rev-vdW-DF2 gives Co(0001) with adsorbed HN(CH3)2 a shortest N–Co bond length between adsorbate and surface of 2.12 Å and an intra-adsorbate C–N bond length of 1.48 Å.